Calculated properties

According to r2SCAN+rVV10, TiBr4 adsorbed on a full inhibitor layer of (dimethylamino)trimethylsilane (bound by SiMe3(NMe2) → SiC5H14N* + ½ H2; 1.9 per nm²), less one molecule per cell, on bare Ru(0001) slab (slab cell with a surface area of 1.57 nm²) has a nearest-neighbour distance from the molecule's Br to surface Ru of 2.67 Å, a nearest-neighbour distance from the molecule's Ti to surface Ru of 2.16 Å, a vertical distance of the precursor's Ti above the undisturbed layer's highest heavy atom of -2.5 Å and a Bader net charge of the adsorbate of -0.71 e.
At the r2SCAN+rVV10 level, the reaction N-H* + Ru(tmm)(CO)3 → N-Ru(CO)3(tmm·H)* (Ru(tmm)(CO)3 = tricarbonyl(trimethylenemethane)ruthenium) on aminated monoclinic HfO2(001) surface with 3.8 NH2 and 3.8 OH groups per nm² (all in bridging sites) (slab cell with a surface area of 1.06 nm²) (remark: this method missed its lab check on barriers; a lower, reacted state exists; the slab has a lower form) shows an activation barrier from the adsorbed state of 1.59 eV.
At the transition-state theory on r2SCAN+rVV10 level, H2O adsorbed on a full inhibitor layer of CF3COOH (bound by CF3COOH → C2O2F3* + ½ H2; 6.1 per nm²) on bare Cu(111) (1.48 nm² cell) (remark: this method missed its lab check on layers' densities and losses; includes a rearrangement of the surface) shows an E_a(molecular desorption, 250 °C) in the Arrhenius rate law of 0.85 eV, a log10(A_des / s⁻¹) for molecular desorption at 250 °C of 16.8, a log10(k_des/s⁻¹) for molecular desorption at 150 °C of 6.6, a log10(k_des/s⁻¹) for molecular desorption at 250 °C of 8.6, a log10(k_des/s⁻¹) for molecular desorption at 350 °C of 9.9 and a log10(k_des/s⁻¹) for molecular desorption at 450 °C of 10.8.
According to transition-state theory on rev-vdW-DF2//r2SCAN+rVV10, the reaction [C2H3O2]* + Ru(cymene)(chd) → [C2H3O2]Ru(cymene)* + chd (Ru(cymene)(chd) = (1,3-cyclohexadiene)(p-cymene)ruthenium) at a full inhibitor layer of acetic acid (bound by AcOH → C2H3O2* + ½ H2; 5.6 per nm²), less one molecule per cell, on clean TiN(100) (1.78 nm² slab cell, gas phase at 10 Pa) (remark: not checked against measurements; a higher saddle may lie on the way; from a constrained structure, not a true saddle; with estimated vibrations) has an Arrhenius activation energy of the reaction from the adsorbed state at 250 °C of 3.78 eV, a log10 of the rate constant from the adsorbed state in s⁻¹ at 250 °C of -23.8 and a log10 of the reaction probability at 250 °C of -35.5.
At the r2SCAN+rVV10 level, the reaction MoOCl4 → MoOCl3* + Cl* at a full inhibitor layer of aniline (bound by aniline → C6H6N* + ½ H2; 2.7 per nm²) on bare W(110) (1.48 nm² cell) (remark: not checked against measurements) shows an energy of the transition state with respect to the separated reactants of -0.70 eV, an activation barrier from the adsorbed state of 2.80 eV and an E(adsorbed products) − E(separated reactants) of -3.91 eV.
At the transition-state theory on rev-vdW-DF2//r2SCAN+rVV10 level, the reaction O-H* + SiH2I2 → O-SiHI2* + H2 at a full inhibitor layer of (dimethylamino)trimethylsilane (bound by SiMe3(NMe2) + H* → SiC3H9* + C2H7N; 2.8 per nm²) on amorphous SiO2 with 4.1 OH per nm² (1.45 nm² cell, gas at 10 Pa) (remark: not checked against measurements; one patch of a glass that a learned potential made; the slab has a lower form; with estimated vibrations) shows a log10 of the rate constant from the adsorbed state in s⁻¹ at 400 °C of -4.8.